Relaxed structures from a DFT study of interstitial H in amorphous In-Ga-Sn oxide (In:Ga:Sn = 4:1:1)

They can include metastable forms and reference structures, such as a clean host or a free molecule. Learned potentials proposed many of the starting structures, and made any amorphous part.

A periodic cell (Ga10HIn40O95Sn10, charge -1), relaxed in HSE06:
156
Lattice="12.7366 0 0 0 12.7366 0 0 0 12.7366" pbc="T T T"
In 1.079 8.184 0.004
O 2.695 11.94 0.015
O 3.371 5.124 0.19
O 11.7 8.355 0.215
In 3.6 10.037 0.207
O 12.416 0.301 0.275
In 0.441 5.07 0.741
O 10.224 11.322 0.657
O 9.497 1.583 0.848
O 4.521 2.604 0.83
O 12.231 3.159 0.783
In 3.384 0.88 0.885
O 11.097 5.718 0.939
In 0.84 11.422 0.865
In 10.168 3.625 0.991
O 6.516 12.161 0.998
Ga 10.806 0.314 1.217
O 5.618 7.159 1.294
O 1.815 9.606 1.349
In 7.501 8.161 1.379
O 8.168 4.465 1.46
In 6.569 2.863 1.622
O 9.527 8.343 1.819
O 0.701 6.901 1.914
O 4.599 9.94 2.014
In 3.398 4.061 2.126
In 11.361 7.381 2.237
O 1.351 4.104 2.346
In 10.289 10.162 2.414
O 12.286 10.967 2.413
O 2.006 0.999 2.483
In 0.341 2.244 2.617
O 5.447 4.468 2.593
O 4.639 0.183 2.688
Sn 6.005 11.287 2.68
O 11.539 0.911 2.849
O 7.208 9.637 2.862
O 10.371 3.81 3.078
O 3.302 6.003 3.053
Sn 5.285 6.368 3.167
In 8.72 5.17 3.376
Ga 1.738 6.832 3.443
O 7.271 6.832 3.411
O 6.731 2.515 3.607
Ga 3.637 9.579 3.58
O 2.532 11.14 3.659
In 0.683 10.031 3.823
O 9.779 11.543 3.755
O 10.44 6.334 3.888
O 11.612 8.804 3.878
Sn 3.171 0.25 3.966
O 2.141 8.542 3.994
O 7.187 12.095 4.016
O 3.664 2.955 4.058
In 11.797 4.663 4.282
O 4.766 7.888 4.436
Ga 5.389 3.509 4.546
O 5.029 10.413 4.523
In 11.335 12.535 4.633
O 0.339 3 4.672
O 0.483 6.222 4.716
In 6.817 8.648 4.665
In 6.832 1.038 5.032
O 5.406 5.299 5.135
O 8.211 4.714 5.327
O 0.266 11.494 5.281
In 10.492 7.763 5.403
O 8.807 8.957 5.435
In 8.578 11.136 5.386
O 2.176 0.987 5.464
In 2.235 3.288 5.583
O 4.798 0.095 5.759
O 10.65 1.354 5.782
O 5.899 2.524 6.12
O 11.246 4.408 6.242
Ga 6.902 5.611 6.225
O 2.524 5.438 6.26
O 6.875 10.18 6.377
O 10.39 11.428 6.44
O 7.921 0.14 6.529
In 4.172 7.196 6.46
O 6.516 7.395 6.55
O 2.898 10.872 6.501
Sn 4.961 10.866 6.485
Sn 0.868 6.521 6.732
Sn 1.473 12.259 6.709
In 12.058 2.519 6.755
Ga 9.498 4.534 6.762
O 9.297 6.538 6.783
O 2.14 8.032 6.842
O 8.775 2.814 7.096
O 11.844 7.376 7.063
Ga 9.461 1.057 7.152
O 3.639 3.077 7.157
Sn 4.556 1.362 7.338
O 1.087 3.357 7.496
O 0.183 0.698 7.566
In 7.892 8.736 7.576
O 4.449 9.114 7.558
Ga 2.439 9.566 7.784
O 6.845 4.896 7.945
In 11.315 10.443 7.897
O 0.712 10.614 7.973
O 2.895 0.468 8.107
O 9.949 8.902 8.125
In 2.898 4.692 8.291
O 4.3 6.217 8.315
O 5.322 11.591 8.321
In 7.267 2.957 8.431
Sn 10.219 6.934 8.529
O 10.967 2.158 8.577
O 9.968 4.915 8.642
O 9.196 0.106 8.733
O 5.993 1.41 8.707
O 1.176 5.961 8.68
In 1.571 1.879 8.895
In 7.216 12.217 8.916
In 6.083 6.236 9.332
O 8.104 7.229 9.259
O 7.227 9.884 9.349
O 2.749 10.056 9.542
In 4.901 9.836 9.618
In 10.973 0.424 9.85
O 2.917 3.325 9.86
O 11.529 11.13 9.864
Sn 10.426 3.535 10.028
O 8.458 2.841 10.13
O 11.383 6.761 10.135
In 1.069 11.249 10.077
Ga 0.182 5.679 10.195
O 0.609 0.603 10.26
O 12.437 3.929 10.441
O 5.712 7.926 10.575
Sn 7.751 8.526 10.851
O 7.216 12.51 10.981
O 9.729 8.753 11.066
O 5.737 5.173 11.163
O 10.85 1.988 11.258
H 9.72 12.559 11.295
O 4.976 10.678 11.504
In 8.499 1.298 11.712
In 3.664 3.495 11.741
O 9.737 4.659 11.673
O 0.842 6.229 11.82
O 0.447 10.246 11.776
In 11.022 10.168 11.82
In 0.169 2.002 11.88
In 7.656 4.75 12.049
In 10.327 6.885 12.049
O 3.128 8.172 12.115
O 8.099 6.91 12.245
Ga 6.585 11.282 12.18
In 4.583 6.737 12.267
O 2.155 2.229 12.432
O 7.098 2.737 12.418
O 7.36 9.601 12.486

A periodic cell (Ga10HIn40O95Sn10, charge -1), relaxed in r2SCAN:
156
Lattice="12.7366 0 0 0 12.7366 0 0 0 12.7366" pbc="T T T"
In 1.029 8.204 0.039
O 3.112 5.112 0.063
O 11.657 8.328 0.242
O 12.375 0.348 0.275
In 3.583 10.046 0.501
O 10.199 11.314 0.549
In 3.273 0.863 0.658
O 4.424 2.586 0.704
O 12.191 3.137 0.688
In 0.485 5.055 0.673
O 9.505 1.567 0.768
In 0.738 11.455 0.854
In 10.149 3.614 1.045
O 11.113 5.67 1.012
O 6.914 12.198 1.014
Ga 10.767 0.286 1.219
O 5.482 7.352 1.333
In 7.471 8.082 1.447
O 8.155 4.402 1.452
O 1.674 9.679 1.531
In 6.424 2.905 1.598
O 9.506 8.296 1.782
O 0.715 6.926 1.885
In 3.335 4.076 1.996
O 5.369 4.671 2.041
O 4.581 0.107 2.339
O 1.947 0.958 2.331
O 1.28 4.068 2.312
In 11.357 7.381 2.275
O 4.613 9.968 2.306
In 10.179 10.169 2.378
O 12.188 11.123 2.48
In 0.268 2.216 2.566
Sn 6.085 11.344 2.56
O 11.419 0.949 2.852
O 7.256 9.662 2.855
O 3.233 5.994 2.987
O 10.322 3.796 3.139
Sn 5.219 6.312 3.12
In 8.656 5.14 3.385
O 7.224 6.809 3.362
Ga 1.743 6.901 3.437
O 6.578 2.777 3.624
In 0.764 10.053 3.685
O 9.645 11.587 3.709
Sn 3.224 0.378 3.824
O 11.54 8.894 3.797
O 3.598 3.103 3.892
O 10.356 6.386 3.923
O 2.692 11.181 3.909
Ga 3.759 9.61 3.961
O 2.172 8.568 4.101
O 6.959 12.006 4.156
In 11.761 4.752 4.268
O 4.712 7.801 4.431
O 0.254 3.056 4.607
O 0.391 6.366 4.648
In 6.755 8.608 4.613
In 11.353 12.391 4.579
In 6.928 1.165 4.824
Ga 5.163 3.392 4.894
O 4.68 0.96 5.085
O 5.412 5.248 5.051
O 5.219 10.135 5.067
O 1.943 0.992 5.267
O 0.291 11.352 5.296
In 2.167 3.279 5.418
O 8.276 4.851 5.395
In 10.439 7.909 5.394
O 8.614 8.997 5.519
In 8.566 11.177 5.464
O 10.822 1.267 5.78
O 2.407 5.494 6.148
O 8.142 0.361 6.228
Ga 6.848 5.6 6.225
O 6.233 2.594 6.267
O 11.384 4.536 6.3
O 10.498 11.16 6.355
In 4.175 7.258 6.498
O 6.493 7.421 6.545
Sn 1.523 12.245 6.613
In 12.16 2.544 6.667
O 3.854 3.219 6.723
Sn 0.805 6.683 6.665
O 3.037 10.902 6.673
H 5.541 12.521 6.676
Ga 9.607 4.665 6.793
O 9.467 6.624 6.86
O 11.979 7.941 6.924
O 2.214 8.067 6.92
Sn 5.088 10.829 6.953
Ga 9.522 1.201 7.079
Sn 4.679 1.402 7.147
O 8.916 2.949 7.095
O 7.178 10.665 7.091
O 1.243 3.223 7.439
O 0.203 0.615 7.631
In 7.809 8.766 7.698
In 11.499 10.082 7.747
O 4.528 9.035 7.81
O 2.992 0.568 7.885
O 6.775 4.909 7.944
Ga 2.499 9.573 7.912
O 0.816 10.604 8.024
In 2.826 4.649 8.091
In 7.256 2.924 8.279
O 4.211 6.176 8.298
O 9.837 8.906 8.3
O 11.046 2.248 8.453
O 1.018 5.889 8.563
O 9.219 0.197 8.656
O 6.035 1.328 8.678
O 9.936 4.929 8.713
Sn 10.005 6.96 8.765
In 1.688 1.797 8.927
O 5.229 11.473 8.884
In 7.261 12.083 8.928
In 11.268 0.338 9.341
O 7.97 7.101 9.334
In 5.934 6.124 9.398
O 7.15 9.724 9.601
O 3.07 3.284 9.654
O 2.721 9.923 9.723
O 11.502 11.029 9.796
Sn 10.357 3.429 9.993
In 4.845 9.727 9.988
O 8.348 2.916 10.105
Ga 0.123 5.606 10.144
O 0.642 0.528 10.242
O 11.367 6.725 10.184
In 1.074 11.161 10.153
O 12.375 3.824 10.455
O 5.603 7.763 10.763
O 10.681 1.619 11.007
Sn 7.687 8.365 10.979
O 7.645 12.315 11.009
O 9.695 8.556 11.059
O 5.575 5.005 11.208
In 3.732 3.531 11.595
In 8.498 1.351 11.663
O 9.758 4.53 11.705
O 0.766 6.245 11.747
In 10.961 10.055 11.744
In 0.064 1.974 11.782
O 0.371 10.19 11.832
O 5.074 10.655 11.861
In 7.618 4.629 12.005
O 2.13 2.208 12.141
In 10.329 6.78 12.128
Ga 6.799 11.224 12.241
O 8.044 6.752 12.296
O 3.076 8.246 12.287
O 7.015 2.651 12.406
In 4.466 6.694 12.384
O 7.48 9.522 12.587
O 2.587 11.838 12.63

A periodic cell (Ga10HIn40O95Sn10, charge -1), relaxed in HSE06:
156
Lattice="12.7366 0 0 0 12.7366 0 0 0 12.7366" pbc="T T T"
In 1.034 8.184 0.04
O 3.185 5.131 0.076
O 11.67 8.329 0.225
O 12.401 0.352 0.282
In 3.569 10.046 0.497
O 10.243 11.318 0.542
In 3.258 0.88 0.712
O 9.517 1.567 0.743
O 4.422 2.594 0.713
O 12.168 3.137 0.69
In 0.429 5.053 0.682
In 0.73 11.43 0.825
In 10.133 3.614 1.039
O 11.081 5.69 0.984
O 6.864 12.176 1.015
Ga 10.788 0.302 1.206
O 5.524 7.302 1.32
In 7.482 8.107 1.449
O 8.156 4.42 1.473
O 1.66 9.659 1.503
In 6.427 2.91 1.583
O 9.513 8.334 1.791
O 0.691 6.911 1.89
In 3.34 4.098 2.019
O 5.375 4.626 2.166
O 1.294 4.062 2.264
In 11.346 7.388 2.26
O 4.588 9.958 2.303
O 4.557 0.087 2.374
O 1.963 1.007 2.384
In 10.233 10.184 2.368
O 12.217 11.12 2.468
In 0.272 2.233 2.581
Sn 6.057 11.329 2.563
O 11.438 0.949 2.846
O 7.202 9.643 2.858
O 3.244 6.024 2.973
O 10.35 3.841 3.118
Sn 5.229 6.332 3.125
In 8.685 5.177 3.386
O 7.229 6.824 3.365
Ga 1.737 6.9 3.429
O 6.592 2.673 3.584
In 0.762 10.055 3.689
O 9.667 11.565 3.711
Sn 3.199 0.346 3.849
O 11.556 8.889 3.78
O 3.614 3.137 3.938
O 10.38 6.402 3.922
O 2.678 11.161 3.909
Ga 3.752 9.598 3.965
O 2.161 8.567 4.087
O 6.963 11.967 4.141
In 11.773 4.756 4.287
O 4.716 7.792 4.454
O 0.295 3.081 4.608
In 6.753 8.614 4.625
In 11.351 12.396 4.578
O 0.417 6.346 4.665
In 6.861 1.1 4.847
Ga 5.252 3.426 4.767
O 5.445 5.258 5.039
O 4.643 0.884 5.114
O 5.201 10.12 5.081
O 1.948 0.991 5.294
O 0.299 11.383 5.276
O 8.275 4.865 5.38
In 10.452 7.921 5.388
In 2.198 3.28 5.468
O 8.617 8.987 5.517
In 8.583 11.167 5.459
O 10.838 1.247 5.792
O 8.164 0.353 6.186
O 6.171 2.603 6.21
O 2.409 5.496 6.19
Ga 6.856 5.612 6.227
O 11.358 4.487 6.286
O 10.511 11.108 6.336
In 4.196 7.279 6.532
O 6.508 7.43 6.562
Sn 1.514 12.246 6.62
In 12.162 2.532 6.665
Sn 0.832 6.706 6.667
O 3.038 10.924 6.682
H 5.573 12.526 6.695
Ga 9.597 4.64 6.779
O 9.51 6.601 6.847
O 3.797 3.206 6.854
O 12.014 7.964 6.873
O 2.24 8.075 6.93
Sn 5.094 10.847 6.95
Ga 9.514 1.203 7.069
Sn 4.646 1.42 7.134
O 8.876 2.936 7.063
O 7.181 10.663 7.078
O 1.208 3.228 7.461
O 0.202 0.606 7.64
In 7.825 8.789 7.701
In 11.494 10.063 7.749
O 4.532 9.06 7.814
O 2.988 0.558 7.899
O 6.784 4.913 7.942
Ga 2.506 9.593 7.908
O 0.806 10.595 8.01
In 2.809 4.667 8.13
In 7.24 2.93 8.261
O 4.226 6.174 8.308
O 9.852 8.861 8.295
O 11.011 2.234 8.432
O 9.223 0.159 8.623
O 6.029 1.337 8.624
O 0.996 5.91 8.568
O 9.903 4.899 8.707
Sn 9.972 6.918 8.757
In 1.693 1.798 8.913
O 5.256 11.471 8.881
In 7.266 12.092 8.928
In 11.263 0.341 9.327
O 7.974 7.104 9.342
In 5.947 6.126 9.401
O 7.173 9.726 9.593
O 2.994 3.319 9.711
O 2.721 9.957 9.712
O 11.501 11.037 9.778
Sn 10.338 3.406 9.985
In 4.845 9.74 9.977
O 8.362 2.838 10.058
Ga 0.098 5.597 10.145
In 1.055 11.168 10.118
O 0.652 0.536 10.236
O 11.326 6.697 10.177
O 12.337 3.822 10.452
O 5.616 7.783 10.745
O 10.694 1.604 10.992
Sn 7.695 8.382 10.975
O 7.62 12.336 11.013
O 9.694 8.588 11.072
O 5.629 5.045 11.212
In 3.675 3.526 11.631
In 8.491 1.364 11.653
O 9.72 4.497 11.697
In 10.975 10.062 11.733
In 0.057 1.971 11.784
O 0.757 6.216 11.754
O 0.375 10.195 11.801
O 5.057 10.641 11.852
In 7.618 4.673 12.045
In 10.324 6.806 12.114
O 2.107 2.206 12.192
Ga 6.774 11.227 12.232
O 8.073 6.782 12.296
O 3.077 8.24 12.293
O 7.043 2.687 12.41
In 4.49 6.717 12.363
O 7.458 9.525 12.576
O 2.6 11.852 12.7

A periodic cell (Ga10HIn40O95Sn10, charge -1), relaxed in r2SCAN:
156
Lattice="12.7366 0 0 0 12.7366 0 0 0 12.7366" pbc="T T T"
In 1.097 8.203 0.019
O 12.409 0.365 0.247
O 11.721 8.401 0.196
In 3.642 10.104 0.2
O 3.291 5.141 0.285
O 10.177 11.367 0.497
O 9.494 1.578 0.814
O 12.212 3.153 0.778
In 0.515 5.048 0.767
In 0.841 11.488 0.766
In 3.37 0.898 0.896
O 4.519 2.625 0.908
In 10.158 3.639 1.046
O 11.127 5.702 0.963
O 6.591 12.225 1.017
Ga 10.809 0.307 1.198
O 5.582 7.153 1.33
In 7.479 8.123 1.434
O 1.797 9.701 1.39
O 8.13 4.446 1.507
In 6.568 2.828 1.711
O 9.534 8.287 1.682
O 0.776 6.941 1.861
O 4.639 9.98 2.006
In 3.371 4.026 2.2
In 11.411 7.368 2.225
In 10.272 10.153 2.274
O 12.232 11.122 2.306
O 1.32 4.091 2.425
O 2.005 1.007 2.505
In 0.311 2.224 2.622
O 4.672 0.231 2.694
O 5.424 4.433 2.697
Sn 6.049 11.338 2.7
O 11.457 0.945 2.847
O 7.269 9.676 2.881
O 10.363 3.819 3.124
O 3.289 5.969 3.133
Sn 5.263 6.361 3.204
In 8.72 5.182 3.425
O 7.261 6.842 3.42
Ga 1.742 6.872 3.453
Ga 3.661 9.634 3.584
In 0.737 10.103 3.593
O 6.774 2.55 3.727
O 11.622 8.894 3.67
O 2.591 11.216 3.678
O 9.791 11.453 3.732
O 10.425 6.384 3.874
Sn 3.214 0.359 4.023
O 2.165 8.595 3.978
O 7.23 12.174 4.048
O 3.68 2.825 4.15
In 11.849 4.711 4.266
O 4.764 7.901 4.459
O 5.094 10.425 4.507
Ga 5.384 3.499 4.633
O 0.464 6.272 4.631
In 11.328 12.488 4.601
O 0.345 2.97 4.685
In 6.812 8.663 4.684
In 6.822 1.062 5.15
O 5.355 5.296 5.21
In 10.544 7.885 5.31
O 0.228 11.379 5.267
O 8.222 4.836 5.415
In 8.581 11.148 5.387
O 2.08 0.957 5.519
O 8.806 8.98 5.462
O 10.597 1.322 5.723
In 2.227 3.279 5.664
O 4.765 0.11 5.762
H 0.028 9.091 6.048
O 11.211 4.339 6.182
O 5.877 2.539 6.276
O 2.527 5.378 6.322
Ga 6.843 5.631 6.283
In 4.076 7.145 6.436
O 6.879 10.215 6.402
O 2.898 10.806 6.476
Sn 4.949 10.841 6.48
O 10.315 11.522 6.542
In 12.06 2.486 6.649
O 6.584 7.428 6.555
O 12.04 8.717 6.566
O 7.849 0.104 6.673
Sn 1.426 12.18 6.714
Ga 9.526 4.532 6.785
O 9.691 6.585 6.81
Sn 0.731 6.413 6.899
O 2.122 7.961 6.909
O 8.749 2.783 7.035
Ga 9.455 1.023 7.14
O 3.532 2.865 7.339
Sn 4.557 1.18 7.511
O 1.02 3.359 7.525
O 0.074 0.619 7.604
In 7.902 8.78 7.587
O 4.492 9.103 7.579
Ga 2.477 9.508 7.81
In 11.343 10.329 7.831
O 6.85 4.923 7.989
O 0.786 10.636 8.034
O 2.819 0.301 8.191
In 7.205 2.942 8.337
O 4.334 6.221 8.307
O 9.903 8.868 8.282
O 5.317 11.696 8.284
In 2.955 4.68 8.363
O 10.979 2.298 8.483
O 9.812 4.876 8.698
Sn 10.034 6.895 8.746
O 9.262 0.229 8.832
O 6.002 1.387 8.875
In 1.66 1.91 8.863
O 1.358 5.93 8.949
In 7.295 12.221 8.912
O 8.025 7.203 9.296
In 11.305 0.457 9.447
In 6.039 6.209 9.405
O 7.199 9.902 9.38
In 4.937 9.851 9.636
O 2.821 10.014 9.575
O 11.513 11.139 9.827
O 2.941 3.302 9.934
Sn 10.335 3.458 10.043
O 8.321 2.925 10.139
In 1.198 11.286 10.07
O 11.359 6.653 10.211
O 0.672 0.645 10.254
Ga 0.193 5.581 10.277
O 12.35 3.828 10.549
O 5.687 7.923 10.645
Sn 7.713 8.514 10.907
O 7.573 12.389 11.024
O 10.678 1.686 11.096
O 9.708 8.688 11.065
O 5.619 5.118 11.228
O 5.065 10.776 11.506
In 8.497 1.39 11.687
O 9.722 4.545 11.745
In 11.058 10.138 11.722
O 0.494 10.257 11.728
In 0.139 2.043 11.843
In 3.71 3.532 11.802
O 0.836 6.223 11.863
In 7.61 4.691 12.058
In 10.304 6.882 12.14
O 8.056 6.846 12.237
O 3.131 8.238 12.152
Ga 6.694 11.3 12.225
In 4.52 6.736 12.32
O 2.134 2.287 12.496
O 7.017 2.698 12.467
O 7.367 9.585 12.554
O 2.71 11.984 12.645

A periodic cell (Ga10HIn40O95Sn10, charge -1), relaxed in HSE06:
156
Lattice="12.7366 0 0 0 12.7366 0 0 0 12.7366" pbc="T T T"
In 1.098 8.178 0.037
O 12.415 0.357 0.241
O 3.365 5.132 0.219
O 11.725 8.39 0.192
In 3.633 10.085 0.241
O 10.217 11.359 0.528
O 9.487 1.575 0.805
O 12.183 3.146 0.786
In 0.442 5.048 0.768
In 0.83 11.483 0.772
In 3.353 0.901 0.905
O 4.501 2.609 0.871
O 11.091 5.713 0.957
O 6.552 12.167 1.042
In 10.135 3.63 1.062
Ga 10.815 0.326 1.177
O 5.619 7.153 1.335
In 7.496 8.147 1.447
O 1.752 9.69 1.389
O 8.138 4.454 1.528
In 6.551 2.855 1.688
O 9.538 8.331 1.718
O 0.752 6.924 1.851
In 3.398 4.062 2.15
O 4.607 9.961 2.051
In 11.39 7.36 2.229
O 1.361 4.067 2.333
In 10.321 10.166 2.301
O 12.261 11.164 2.358
O 1.983 0.972 2.5
In 0.332 2.241 2.618
O 4.648 0.203 2.724
O 5.433 4.452 2.653
Sn 6.022 11.303 2.728
O 11.465 0.976 2.819
O 7.215 9.639 2.919
O 10.363 3.853 3.126
O 3.31 5.996 3.074
Sn 5.279 6.365 3.209
In 8.724 5.197 3.445
Ga 1.742 6.846 3.43
O 7.265 6.833 3.44
O 11.643 8.886 3.639
Ga 3.677 9.597 3.646
In 0.759 10.059 3.571
O 6.725 2.51 3.676
O 2.581 11.169 3.715
O 9.83 11.419 3.79
O 10.42 6.403 3.891
Sn 3.177 0.304 4.009
O 2.172 8.56 3.967
O 7.245 12.135 4.028
O 3.654 2.892 4.111
In 11.829 4.716 4.294
O 4.775 7.883 4.494
In 11.379 12.501 4.535
Ga 5.37 3.49 4.596
O 0.468 6.233 4.582
O 5.076 10.431 4.56
O 0.358 2.993 4.659
In 6.823 8.634 4.724
In 6.806 1.027 5.098
O 5.382 5.281 5.17
In 10.563 7.888 5.336
O 0.223 11.358 5.276
O 8.232 4.809 5.427
In 8.579 11.124 5.399
O 2.09 0.944 5.494
O 8.818 8.971 5.483
In 2.218 3.362 5.618
O 10.671 1.279 5.723
O 4.788 0.104 5.797
H 12.425 9.621 5.87
O 5.906 2.531 6.2
O 11.223 4.298 6.192
O 2.475 5.449 6.318
Ga 6.836 5.593 6.288
O 11.992 8.962 6.439
O 6.88 10.185 6.41
In 4.057 7.176 6.475
O 2.912 10.843 6.528
Sn 4.965 10.858 6.535
O 7.828 0.085 6.627
O 6.619 7.396 6.581
In 12.078 2.472 6.673
O 10.241 11.573 6.651
Sn 1.434 12.191 6.714
Ga 9.537 4.479 6.781
O 9.733 6.549 6.802
Sn 0.699 6.514 6.901
O 8.817 2.711 7.033
O 2.138 7.993 6.958
Ga 9.472 0.888 7.078
O 3.607 3.029 7.202
Sn 4.552 1.331 7.41
O 1.064 3.315 7.507
O 0.106 0.619 7.611
In 7.9 8.775 7.614
O 4.49 9.107 7.593
Ga 2.465 9.544 7.836
In 11.284 10.338 7.893
O 6.85 4.868 7.985
O 2.879 0.41 8.127
O 0.773 10.674 8.062
In 7.289 2.903 8.333
In 2.917 4.697 8.332
O 4.353 6.189 8.294
O 9.905 8.816 8.29
O 5.364 11.6 8.366
O 11.069 2.308 8.541
O 9.801 4.837 8.697
Sn 10.025 6.847 8.728
O 9.225 0.26 8.837
O 5.995 1.394 8.776
In 1.638 1.889 8.878
In 7.273 12.241 8.936
O 1.336 5.911 8.95
O 8.041 7.166 9.314
In 6.058 6.184 9.387
O 7.237 9.863 9.407
In 11.274 0.46 9.467
O 2.817 10.04 9.595
In 4.943 9.839 9.656
O 2.987 3.269 9.874
O 11.468 11.153 9.853
O 8.352 2.878 10.133
Sn 10.344 3.445 10.06
In 1.17 11.273 10.083
O 11.33 6.619 10.202
O 0.666 0.627 10.257
Ga 0.186 5.578 10.282
O 12.343 3.833 10.593
O 5.702 7.909 10.632
Sn 7.725 8.496 10.91
O 7.534 12.408 11.048
O 10.679 1.673 11.114
O 9.713 8.697 11.079
O 5.701 5.159 11.22
O 5.052 10.727 11.54
In 8.48 1.4 11.692
In 11.05 10.129 11.744
O 0.47 10.267 11.735
In 0.116 2.035 11.849
In 3.655 3.502 11.77
O 9.71 4.515 11.752
O 0.817 6.211 11.877
In 7.625 4.726 12.091
In 10.315 6.893 12.125
O 3.14 8.217 12.207
Ga 6.677 11.278 12.237
In 4.572 6.743 12.314
O 8.097 6.859 12.255
O 2.118 2.25 12.455
O 7.038 2.731 12.472
O 7.376 9.571 12.547
O 2.717 11.962 12.71
